Calculations on tetragonal Al₃ZnAu₄Sr₂ (P4̄m2) with r²SCAN yield a CIE L* of 86, a CIELAB red-green coordinate a* of 0.00, a color parameter b* of 0.00 and a chroma in the CIE L*a*b* colour space of 0.00.

With r²SCAN, we obtain for cubic PdMoTiZr (F4̄3m) a CIE L* of 79, a CIELAB red-green coordinate a* of 7, a color parameter b* of -6 and a chroma in the CIE L*a*b* colour space of 9.

With r²SCAN, we obtain for monoclinic Au₁₁PtSr (C2/m) a CIE L* of 80, a CIELAB red-green coordinate a* of 2, a color parameter b* of 7 and a chroma in the CIE L*a*b* colour space of 7.

Calculations on triclinic Ga₂Zn₄Mg (P1̄) with r²SCAN yield a CIE L* of 91, a CIELAB red-green coordinate a* of -1, a color parameter b* of 0.00 and a chroma in the CIE L*a*b* colour space of 1.